Computed values

* Hf4C2AsSe (P-6m2): PBEsol density of states N(E) averaged over approximately E_F ± 0.2 eV 0.309 states/eV per atom
* CoFeVTi (F-43m), +1.6% biaxial strain in the (001) plane: WC density of states N(E) averaged over approximately E_F ± 0.2 eV 0.978 states/eV per atom, average band velocity magnitude at E_F 2.218 10⁵ m/s, spin polarisation of the electronic states near the Fermi level 62.52 %, highest spin magnetic moment among all atomic sites 1.108 μB
* δ-SnAu (P6_3/mmc), +1.5% uniaxial strain along [0001]: PBEsol density of states N(E) averaged over approximately E_F ± 0.2 eV 0.332 states/eV per atom, average band velocity magnitude at E_F 11.53 10⁵ m/s, uniaxial normal stress (compression negative) 1.881 GPa
* NiCuO2 (I4_122): LDA density of states N(E) averaged over approximately E_F ± 0.2 eV 0.677 states/eV per atom
* MoZrCN (R3m), at 3 GPa: r2SCAN density of states N(E) averaged over approximately E_F ± 0.2 eV 0.361 states/eV per atom, average band velocity magnitude at E_F 5.102 10⁵ m/s
* AlPd7 (I4/mmm), +0.8% biaxial strain in the (001) plane: SCAN+rVV10 density of states N(E) averaged over approximately E_F ± 0.2 eV 1.069 states/eV per atom
* FeCoIn (I4mm): HSE06 density of states N(E) averaged over approximately E_F ± 0.2 eV 0.345 states/eV per atom, spin polarisation of the electronic states near the Fermi level -45.00 %, highest spin magnetic moment among all atomic sites 3.150 μB
* Ti3VMoC5 (Cm): MS0 density of states N(E) averaged over approximately E_F ± 0.2 eV 0.296 states/eV per atom
* Sn2Pb7Si (Cm), at 2 GPa: r2SCAN density of states N(E) averaged over approximately E_F ± 0.2 eV 0.174 states/eV per atom
* GeSi8C (R3m), -4.5% uniaxial strain along [11-20]: r2SCAN density of states N(E) averaged over approximately E_F ± 0.2 eV 0.074 states/eV per atom, ΔE vs. the undeformed cell 19.30 meV per atom, uniaxial normal stress (compression negative) -7.543 GPa
* LaFe2Zn2C (P4/mmm), on the lattice of LaRu2Zn2C: HSE06 density of states N(E) averaged over approximately E_F ± 0.2 eV 0.429 states/eV per atom, spin polarisation of the electronic states near the Fermi level 19.01 %, elastic constant C11 61.58 GPa, elastic constant C12 169.6 GPa, elastic constant C13 64.56 GPa, elastic constant C33 193.3 GPa
* CrMnMoO6 (P312): SCAN+rVV10 (remark: not the ground state) density of states N(E) averaged over approximately E_F ± 0.2 eV 0.206 states/eV per atom, spin polarisation of the electronic states near the Fermi level 99.66 %, highest spin magnetic moment among all atomic sites 3.276 μB
* Bi3AuPd4Ba2 (P-4m2): WC density of states N(E) averaged over approximately E_F ± 0.2 eV 0.497 states/eV per atom
* NiCo4RuTi4 (P4/mmm): r2SCAN density of states N(E) averaged over approximately E_F ± 0.2 eV 0.884 states/eV per atom
* Co5Cu (Cmmm), +2.25% biaxial strain in the (100) plane: PBEsol density of states N(E) averaged over approximately E_F ± 0.2 eV 1.093 states/eV per atom, spin polarisation of the electronic states near the Fermi level -69.06 %, highest spin magnetic moment among all atomic sites 1.699 μB, ΔE vs. the undeformed cell 8.265 meV per atom, mean in-plane stress (negative in compression) 5.024 GPa
* AgCo4NiGa2 (R-3m): PBEsol density of states N(E) averaged over approximately E_F ± 0.2 eV 1.022 states/eV per atom, spin polarisation of the electronic states near the Fermi level -48.72 %, highest spin magnetic moment among all atomic sites 0.992 μB